Computed values

r2SCAN+U gives monoclinic MoAlO₃ (space group P2₁/m, no. 11) a logarithmic derivative of the magnetic moment with respect to volume of 0.58 and an inverse volume compressibility of 115 GPa. HSE06 predicts that triclinic Li₇SbO₆ (space group P1, no. 1) has a calculated smallest direct gap of 5.67 eV, a calculated SOC-corrected band gap of 5.63 eV and a calculated lowest direct energy gap with spin–orbit effects of 5.67 eV. r2SCAN gives LaCo2Ga5 (space group Immm) a principal EFG component Vzz at the La site of 10.0 ×10²¹ V/m², an asymmetry parameter η of the La EFG tensor of 0.16, an absolute value of the nuclear quadrupole coupling constant of lanthanum of 49.9 MHz, a highest NQR transition frequency for La of 10.7 MHz, a principal EFG component Vzz at the Co site of -0.95 ×10²¹ V/m² and an asymmetry parameter η of the Co EFG tensor of 0.77. r2SCAN predicts that Y3ZnGa3Sn2 (space group P-62m) has a CIELAB lightness of 80, an a* value of 1, a b* (CIELAB color) of -2 and a chroma in the CIE L*a*b* colour space of 3. HSE06 gives KNa2HfF8 (space group P2/m) a calculated smallest direct gap of 4.23 eV and a calculated SOC-corrected band gap of 4.23 eV. GW (G0W0@r2SCAN) gives cubic YLa₃O₆ (space group Ia3̄, no. 206) a calculated smallest direct gap of 5.30 eV, a quasiparticle renormalization factor Z at the VBM of 0.77, a Z_CBM of 0.83, a calculated SOC-corrected band gap of 5.04 eV and a calculated lowest direct energy gap with spin–orbit effects of 5.22 eV. HSE06 predicts that LiMgRhF6 (space group P42nm) has a calculated smallest direct gap of 4.54 eV and a calculated SOC-corrected band gap of 4.46 eV. r2SCAN shifted to the HSE06 gap gives monoclinic BaTeO₃ (space group P2₁/c, no. 14) a n(0) of 1.87, an ε_inf of 3.48, an optical constant n at 589 nm of 1.90, a birefringence Δn at long wavelengths of 0.115, a Δn at 589 nm of 0.127 and a νd of 32.